First-principles data

formula; symmetry; functional; result
CaY2ZrO6; R3; r2SCAN shifted to the HSE06 gap; "long-wavelength limit of the optical refractive index n∞ 1.92; optical permittivity ε_opt 3.67; index of refraction n for 589 nm light 1.95; optical anisotropy Δn in the long-wavelength limit 0.044; birefringence at 589 nm 0.047; Abbe's number 43"
Co₂TaSe₃; P2₁/m; r2SCAN+rVV10; "number of electrons in occupied 3d states per Co atom 7.7; normalized first moment of the occupied Co 3d projected density of states about EF -2.64 eV; number of electrons in occupied 5d states per Ta atom 4.0; normalized first moment of the occupied Ta 5d projected density of states about EF -3.72 eV; number of electrons in occupied 4p states per Se atom 4.5; normalized first moment of the occupied Se 4p projected density of states about EF -4.31 eV"